{"formula": "Cs₁₂Hg₁₁ZnSb₁₂Se₃₆(11-1) slab", "sg": "Cm, monoclinic", "xc": "r2SCAN meta-GGA", "surface energy [J/m2]": 0.14}